According to hybrid DFT (HSE06), N on O's site next to interstitial Cu in monoclinic HfO2 (P21/c) (in its lowest form at each charge) (remark: not checked against measurements) has a V_rel (q = 0) of 7.4 Å³, a slope of the defect formation energy versus biaxial strain in the (001) plane (tensile positive) for charge state 0 of -135 meV/% and a strain derivative of the defect formation energy under uniaxial tension along [100], charge state 0 of -50 meV/%.
At the hybrid DFT (HSE06) level, a C–Cr defect pair (C_{Si}–Cr_{i}) in diamond cubic silicon (Fd-3m) (energetically preferred configuration in each charge state) shows a V_rel (q = 0) of -7.6 Å³, a min. slope of formation energy vs. (001) biaxial tensile strain across orientational variants of the defect, charge 0 of 55 meV/%, a maximum dE_f/dε over defect orientations for biaxial tensile strain in the (001) plane, charge state 0 of 66 meV/%, a dE_f/dε for uniaxial stress ∥ [110] (ε > 0 in tension, q = 0, min. over orientations) of -52 meV/% and a highest slope of formation energy vs. tensile strain among defect orientations, uniaxial stress along [110], charge 0 of 103 meV/%.
At the DFT (r2SCAN) level, an O–F defect pair (O_{C}–F_{i}) in 4H-silicon carbide (energetically preferred configuration in each charge state) (remark: not checked against measurements) shows a defect relaxation volume in charge state +1 at EF = E_VBM of 9.7 Å³, a relaxation volume at charge +1, Fermi level at the bottom of the conduction band of 10.1 Å³, a rate of change of the formation energy with equibiaxial tensile strain in (001), charge +1, Fermi level at the top of the valence band of -270 meV/%, a strain derivative of the defect formation energy for uniaxial stress along [100] (tensile strain positive), charge state +1, EF at the VBM, minimum over defect orientations of -157 meV/% and a strain coefficient of the formation energy (tension positive) for uniaxial loading along [100] with free lateral relaxation, most positive over orientations, charge +1, Fermi level at EV of -9 meV/%.